Computed values

β-WP₂ by r²SCAN → formation energy per atom -0.41 eV per atom
BaRh₄Sn₁₂ (Im3̄) by r²SCAN → formation energy per atom -0.30 eV per atom
TaNb5Te4 (P4mm) by r²SCAN+rVV10 → formation energy per atom -0.40 eV per atom
La3Be2Ga3WO14 (P321) by GGA-PBEsol → formation energy per atom -2.65 eV per atom